We ran HSE on Ag on Si's site in 4H-SiC (P63mc) (4H polytype, charge -2, spin 1/2, on the hexagonal site of Si, about C1 symmetry, nucleus: C with 3 Si at 1.81 to 1.83 Å and 1 Ag at 2.14 Å, 3.44 Å from the atom with the most spin) and found that its ¹³C Fermi contact term a is 30.5 MHz, its axial component b of the carbon-13 hyperfine tensor (A∥ = a + 2b) is 22.7 MHz, its local spin population from Voronoi analysis is 0.230 electrons, its s-projected spin magnetization within the atom's PAW sphere is 0.008 electrons and its p-projected spin magnetization within the atom's PAW sphere is 0.126 electrons.

When a pair made of substitutional oxygen and substitutional beryllium in diamond (C) (charge -1, spin 1/2, about Cs symmetry, nucleus: C with 4 C at 1.49 to 1.55 Å, 1.49 Å from the atom with the most spin) is calculated with r²SCAN on HSE06 geometries (remark: in a test radical the isotropic part was over 25% off the all-electron value), the ¹³C Fermi contact term a is -27.8 MHz and the axial component b of the carbon-13 hyperfine tensor (A∥ = a + 2b) is 1.00 MHz.